Calculated properties

MnCoGa2 (space group P4/mmm) / PBEsol / calculated band gap: 0.00 eV
Pb4SeTe5Zn2 (space group Pm, monoclinic), +1% [100] uniaxial strain, lateral dimensions fixed / PBE0@PBE / calculated band gap: 1.63 eV